Calculated properties

Calculations on Ga7P2As3Sb2 (R3m) with r2SCAN meta-GGA yield a D_calc of 5.098 g/cm^3, an avg. NN distance rNN of 2.442 Å, an a-axis length of 4.059 Å, a unit-cell edge length c of 69.73 Å and a mean Ga-site bond distance (CN = 4) of 2.489 Å.
Calculations on Ag2CaSiTe4 (I-42m) with r2SCAN meta-GGA yield a D_calc of 4.987 g/cm^3, an avg. NN distance rNN of 2.666 Å, an a-axis length of 6.769 Å, a unit-cell edge length c of 11.54 Å and a mean Ca-site bond distance (CN = 4) of 3.117 Å.